Calculated properties

AB-type thermal ALD process for Rh on Rh(111) (A = Rh(C2H4)2(acac), B = HCOOH), doses: 10 Pa for 2 s then 100 Pa for 10 s, with 5 s purges, acac: acetylacetonate / a mean-field microkinetic model on optB88-vdW//rev-vdW-DF2 (worse than guessing on published processes) (remark: this model missed its lab check; the model has no sink for the precursor's carbon, so any that stays limits growth; self-limited growth) / net GPC (Rh, 400 °C): 3.0 atoms/nm²